Simulation summary

Compound	System	Functional	Remark	Shortest bond length O-Hf [Å]	Longest bond length O-Hf [Å]	Bond length O-Ti (to the adsorbate) [Å]
hydroxylated (1̄11) face of monoclinic-phase HfO₂ bearing 2.3 terminal and 2.3 bridging OH groups per square nanometer	surface O atom (bonded to 2 Hf, and to Ti of the adsorbate; 0.6 Å below the adsorbate-free surface's top heavy atom) beside intact adsorbed TiCl4, adsorbate coverage of 0.76 per nm²	r²SCAN+rVV10	a bond of the surface opens	2.17	2.31	1.75